According to r2SCAN+rVV10, the band of the symmetric Ge-H stretch of GeH2 bonded to Ge (one mode per cell) at the reacting site after the step Ge2H6(g) → Ge2H5* + H* (at neighbouring atoms of two dimers in one row (bare Si and bare Ge)) on clean Si(001)-2×1 (2.4 nm² cell) (remark: not checked against measurements; the product may have lower forms) has a per-cell infrared absorption intensity for light polarized normal to the surface of 22 km/mol. According to PBEsol on HSE06 geometries, a Zr–Zr defect pair (Zr_Al–Zr_Al) in alpha-Al2O3 in R-3c, no. 167 (charge -1, spin 1/2, about Ci symmetry, nucleus: Al with 6 O at 1.83 to 2.11 Å, 2.77 Å from the atom with the most spin, mean of 2 alike) has a ²⁷Al quadrupolar coupling constant of -7.72 MHz and a ∫(ρ↑ − ρ↓) dV over the atom's Voronoi cell of 0.002 electrons.